Formula, Symmetry, Method, Remark, Formation energy [eV/atom]
Ir1 Na1 S2, "R3m, #160", RPA@r²SCAN, -, -0.9
3R-Ta2CS2, -, rVV10, -, -1.0
Ge2 S3 Sr1, "P-3m1, #164", PBEsol, -, -0.9
Sn2 V2 Y1, "I4/mmm, #139", PBEsol, -, -0.2
K3SbS3, R3m, MS2, -, -1.0
Ir1 Pd1 Zr6, "I4/mmm, #139", r²SCAN+SOC, -, -0.4
S1 Se1 Te2 Zn4, "R3m, #160", AM05, doubtful: it includes the strain energy of another functional's geometry, -0.5
MgAgAlTe3, Cm, SCAN, doubtful: it includes the strain energy of another functional's geometry, -0.6
As2 In6 N3 P1, "P31m, #157", AM05, doubtful: it includes the strain energy of another functional's geometry, 0.1
Ag1 Mo1 Zr2, "P4/mmm, #123", RPA@r²SCAN, -, -0.1
Ge2 Ta1 Ti2 Zr1, "P4mm, #99", r²SCAN-L, -, -0.6
Au1 P2 Y1, "I-4m2, #119", r2SCAN, -, -0.8
Ba1 Fe1 O6 Ru1, "P312, #149", HSE06, doubtful: it includes the strain energy of another functional's geometry, -1.5
C1 Ga1 Ta2, "R-3m, #166", r2SCAN, -, -0.5
Al3 In5 P8, "Cm, #8", LDA, doubtful: it includes the strain energy of another functional's geometry, -0.3
Hf3NbC2N2, Pmm2, r²SCAN+rVV10, doubtful: it includes the strain energy of another functional's geometry, -1.5
Al2 Ta1, "P4/mmm, #123", PET-OMat-S (machine-learned potential), -, 0.0
Pb3 Pt4 Si1 Ti4, "Amm2, #38", WC, doubtful: it includes the strain energy of another functional's geometry, -0.6
In2Ga3BSb6, Pmm2, optB88-vdW, -, 0.1
Ba2CaB2Se4S2, P-1, SevenNet-0+D3(BJ) (machine-learned potential), -, -1.3
Li2 O3 Pt1, "C2/m, #12", BLYP, doubtful: it includes the strain energy of another functional's geometry, -1.5
La6 P4 S1 Se1, "C2/m, #12", AM05, doubtful: it includes the strain energy of another functional's geometry, -1.8
AgNi2AlO4, I-42m, r2SCAN, "doubtful: the run may have ended in a false, metastable or unconverged electronic or spin state", -1.4
Ag1 Ga1 Hg2, "R3m, #160", r²SCAN+SOC, -, 0.1